First-principles data

HSE06 hybrid DFT gives the La–Nb complex (LaHf–NbHf) in monoclinic hafnium dioxide (charge -1, spin 1/2, about C1 symmetry, nucleus: O with 1 Nb at 2.04 Å and 2 Hf at 2.07 to 2.12 Å, 2.04 Å from the atom with the most spin) an isotropic hyperfine parameter a for ¹⁷O of 3.27 MHz, a ¹⁷O dipolar hyperfine coupling T (A∥ = a$_{iso}$ + 2T) of -3.91 MHz, a local spin population from Voronoi analysis of 0.033 electrons and a site-projected net spin of p character (PAW sphere) of 0.006 electrons.
PBEsol on HSE06 geometries predicts that the Hf–vacancy complex (HfAl–VO) in alpha-aluminium oxide in R$\bar{3}$c (charge -1, spin 1, about C1 symmetry, nucleus: O with 4 Al at 1.82 to 2.07 Å, 3.05 Å from the atom with the most spin) (remark: the ground state is unsure) has an isotropic hyperfine parameter a for ¹⁷O of -39.4 MHz, a ¹⁷O dipolar hyperfine coupling T (A∥ = a$_{iso}$ + 2T) of -3.40 MHz, an e²qQ/h for ¹⁷O of 2.38 MHz and a local spin population from Voronoi analysis of 0.068 electrons.
PBEsol on HSE06 geometries predicts that Cl on O's site next to Nb on Zr's site in monoclinic ZrO2 in P21/c (charge +1, spin 1/2, on the O site with 3 Zr at a mean 2.09 Å, about C1 symmetry, nucleus: O with 1 Nb at 2.03 Å and 3 Zr at 2.16 to 2.29 Å, 2.03 Å from the atom with the most spin) has an isotropic hyperfine parameter a for ¹⁷O of 0.41 MHz, a ¹⁷O dipolar hyperfine coupling T (A∥ = a$_{iso}$ + 2T) of -8.19 MHz, an e²qQ/h for ¹⁷O of -0.99 MHz and a local spin population from Voronoi analysis of 0.063 electrons.
PBEsol on HSE06 geometries gives the Al–F complex (AlHf–FO) in hafnium zirconate (HfZrO$_4$) in Pc (polar orthorhombic phase, Hf and Zr in alternate (001) planes, charge +1, spin 1/2, on the O site with 2 Hf and 1 Zr at a mean 2.11 Å, about C1 symmetry, nucleus: O with 2 Zr at 2.04 to 2.16 Å and 1 Hf at 2.05 Å, 2.7 Å from the atom with the most spin) (remark: a lower, rearranged state exists) an isotropic hyperfine parameter a for ¹⁷O of -8.96 MHz, a ¹⁷O dipolar hyperfine coupling T (A∥ = a$_{iso}$ + 2T) of -10.3 MHz, an e²qQ/h for ¹⁷O of -1.75 MHz and a local spin population from Voronoi analysis of 0.064 electrons.